First-principles data

[r²SCAN] hexagonal Y3Pd13B2 [#191]: imaginary part of the dielectric constant due to interband transitions at 3 eV = 13, imaginary part of the dielectric constant due to interband transitions at 5 eV = 6.0